First-principles data

Tm₃Ru (Pnma) | DFT-r2SCAN | mean Bader charge (Tm) 0.93 e | mean Bader charge (Ru) -2.80 e
Ti₂BiSb (Pbcm) | DFT-r2SCAN | mean Bader charge (Ti) 1.22 e | mean Bader charge (Bi) -1.10 e | mean Bader charge (Sb) -1.34 e
CdBeBr4 (P-42c) | r²SCAN+rVV10 | mean Bader charge (Cd) 1.03 e | mean Bader charge (Be) 1.69 e | mean Bader charge (Br) -0.68 e
LiAc₃Fe₂O₉ (P3̄m1) | r²SCAN+U | mean Bader charge (Li) 0.90 e | mean Bader charge (Fe) 1.91 e | mean Bader charge (Ac) 2.30 e | mean Bader charge (O) -1.29 e
ordered AuBSe₀.₅S₁.₅ (C2) | DFT-r2SCAN | mean Bader charge (Au) 0.19 e | mean Bader charge (B) 1.36 e | mean Bader charge (Se) -0.39 e | mean Bader charge (S) -0.90 e
NaFeInF₆ (P4₂nm) | r²SCAN+U | mean Bader charge (Na) 0.91 e | mean Bader charge (Fe) 1.62 e | mean Bader charge (In) 2.20 e | mean Bader charge (F) -0.79 e
C₉H₁₁NO₄S (P2₁) | r²SCAN+rVV10 | mean Bader charge (C) 0.23 e | mean Bader charge (H) 0.12 e | mean Bader charge (O) -1.29 e | mean Bader charge (N) -1.42 e | mean Bader charge (S) 3.19 e
Pb₃(PO₄)₂ (C2/c) | DFT-r2SCAN | mean Bader charge (Pb) 1.50 e | mean Bader charge (P) 3.85 e | mean Bader charge (O) -1.53 e
Na₂Cu₂CrTe₄ (C2/m) | DFT-r2SCAN | mean Bader charge (Na) 0.86 e | mean Bader charge (Cu) 0.17 e | mean Bader charge (Cr) 1.05 e | mean Bader charge (Te) -0.78 e
ScTa₂Ru₃ (P4/mmm) | DFT-r2SCAN | mean Bader charge (Sc) 1.53 e | mean Bader charge (Ta) 1.25 e | mean Bader charge (Ru) -1.34 e
ordered Mg₀.₂₅Zn₀.₇₅ (P6₃/mmc) | DFT-r2SCAN | mean Bader charge (Mg) 1.58 e | mean Bader charge (Zn) -0.53 e
Cs₃Ce₂AcTe₆ (C2/m) | r²SCAN+rVV10 | mean Bader charge (Cs) 0.76 e | mean Bader charge (Ce) 1.73 e | mean Bader charge (Ac) 1.92 e | mean Bader charge (Te) -1.28 e
NiIr₅Ga₄ (P4/mmm) | DFT-r2SCAN | mean Bader charge (Ni) 0.40 e | mean Bader charge (Ir) -0.79 e | mean Bader charge (Ga) 0.89 e
Rb2HgZn2Br6 (P-1) | r²SCAN+rVV10 | mean Bader charge (Rb) 0.86 e | mean Bader charge (Hg) -0.02 e | mean Bader charge (Zn) 1.02 e | mean Bader charge (Br) -0.62 e
Ba₆BiP₂I₃ (C2/m) | r²SCAN+rVV10 | mean Bader charge (Ba) 1.35 e | mean Bader charge (Bi) -1.77 e | mean Bader charge (P) -1.91 e | mean Bader charge (I) -0.83 e
Sr₂RhCu₂ (Immm) | DFT-r2SCAN | mean Bader charge (Sr) 1.25 e | mean Bader charge (Rh) -1.33 e | mean Bader charge (Cu) -0.59 e
La3MgAg4 (P4/mmm) | DFT-r2SCAN | mean Bader charge (La) 1.25 e | mean Bader charge (Mg) 1.45 e | mean Bader charge (Ag) -1.30 e
Cr₃Pd₁₂Ga (P4/mmm) | DFT-r2SCAN | mean Bader charge (Cr) 1.03 e | mean Bader charge (Pd) -0.31 e | mean Bader charge (Ga) 0.69 e
NbSeO₅ (P1) | r²SCAN+rVV10 | mean Bader charge (Nb) 2.86 e | mean Bader charge (Se) 2.63 e | mean Bader charge (O) -1.10 e
MoCr₂Si (Ama2) | DFT-r2SCAN | mean Bader charge (Mo) -0.01 e | mean Bader charge (Cr) 0.41 e | mean Bader charge (Si) -0.80 e
PaBr₄F (I4/m) | r²SCAN+rVV10 | mean Bader charge (Pa) 2.62 e | mean Bader charge (Br) -0.47 e | mean Bader charge (F) -0.74 e
GdBi2O4I (P4/mmm) | DFT-r2SCAN | mean Bader charge (Gd) 2.21 e | mean Bader charge (Bi) 1.83 e | mean Bader charge (O) -1.31 e | mean Bader charge (I) -0.65 e
Ba₅BiAs₂ (I4/mcm) | r²SCAN+rVV10 | mean Bader charge (Ba) 1.16 e | mean Bader charge (Bi) -1.92 e | mean Bader charge (As) -1.85 e
Ba3Ag4Al7 (C2/m) | DFT-r2SCAN | mean Bader charge (Ba) 1.21 e | mean Bader charge (Ag) -1.46 e | mean Bader charge (Al) 0.32 e
SmPt₄In (F4̄3m) | DFT-r2SCAN | mean Bader charge (Sm) 1.71 e | mean Bader charge (Pt) -0.60 e | mean Bader charge (In) 0.69 e
RbCdBr3 (Pnma) | r²SCAN+rVV10 | mean Bader charge (Rb) 0.84 e | mean Bader charge (Cd) 1.09 e | mean Bader charge (Br) -0.64 e
MgNiZn₁₁ (C2/m) | DFT-r2SCAN | mean Bader charge (Mg) 1.62 e | mean Bader charge (Ni) -0.47 e | mean Bader charge (Zn) -0.10 e
La₃Pd₂CuIn₃ (P6̄2m) | DFT-r2SCAN | mean Bader charge (La) 1.42 e | mean Bader charge (Pd) -1.27 e | mean Bader charge (Cu) -0.66 e | mean Bader charge (In) -0.35 e
V₁₅Mn (Cmmm) | DFT-r2SCAN | mean Bader charge (V) 0.07 e | mean Bader charge (Mn) -1.01 e
double perovskite Ca₂CoReO₆ | r²SCAN+U | mean Bader charge (Ca) 1.61 e | mean Bader charge (Co) 1.43 e | mean Bader charge (Re) 2.81 e | mean Bader charge (O) -1.24 e
SrMgIn₂I₆ (R3) | r²SCAN+rVV10 | mean Bader charge (Sr) 1.54 e | mean Bader charge (Mg) 1.69 e | mean Bader charge (In) 0.66 e | mean Bader charge (I) -0.76 e
BaSrGe₃ (Cmmm) | DFT-r2SCAN | mean Bader charge (Ba) 1.25 e | mean Bader charge (Sr) 1.42 e | mean Bader charge (Ge) -0.89 e